First-principles data

Formula & Symmetry & Method & Remark & Energy of mixing from HgS and ZnS in the P3221 structure [meV/atom] \\
\hline
ZnHg2S3 & P1 & DFT-LDA & doubtful: the cell and its end members may not have kept one structure & 20.84 \\